Simulation summary

Calculations on Sn replacing Si in sinoite (disilicon dinitride oxide) (charge 0, atom: N with 2 Si at 1.70 Å and 1 Sn at 1.97 Å, 2.0 Å from the defect) with r²SCAN ΔSCF (remark: such values missed their lab check) yield a N 1s core-level shift (CLS) referenced to the ideal bulk crystal of -0.23 eV, a N 1s initial-state CLS vs. defect-free bulk of 0.06 eV and a ΔEB(N 1s) due to final-state effects (vs. the pristine host) of -0.29 eV.

Calculations on As on N's site in β-Si3N4 in P63/m (charge +2, on the N site with 3 Si at 1.73 Å, atom: N with 3 Si at 1.89 Å and 1 As at 2.05 Å, 2.0 Å from the defect) with PBEsol ΔSCF on r²SCAN geometries (remark: such values missed their lab check) yield a N 1s core-level shift relative to the same site in the perfect crystal of 2.69 eV and a N 1s BE shift referenced to the mean over N sites in the pristine host of 2.40 eV.

With HSE06 ΔSCF, we obtain for an N atom (bonded to 3 Si at 1.69 to 1.85 Å; 3.3 Å from the defect's centre; 2.0 Å into the amorphous Si3N4 from the interface) at interstitial H (charge -1; 1.1 Å into the amorphous Si3N4 from the interface) in a stack of Si3N4/Si(001) (remark: atoms' shifts narrowly missed their lab check; one small model of the interface) a N 1s core-level shift with respect to the mean binding energy in the interior of a-Si3N4 without the defect of -1.51 eV.

With r²SCAN ΔSCF on r²SCAN+rVV10 geometries, we obtain for an N atom (in C6H4N3; bonded to N and C, and to Zr of the surface) of reacted benzotriazole (split into C6H4N3 (on Zr) and H (on O)) on hydroxylated monoclinic ZrO2 (-111) facet with 4.5 μ-OH groups per nm² (coverage 0.75 per nm²) (remark: not checked against measurements; other products may be lower) a core-level N 1s binding-energy shift (relative to N bonded to N and C in gaseous benzotriazole) of -1.06 eV, an initial-state part of the N 1s shift (relative to N bonded to N and C in gaseous benzotriazole) of 0.58 eV and a final-state (screening) part of the N 1s shift (relative to N bonded to N and C in gaseous benzotriazole) of -1.64 eV.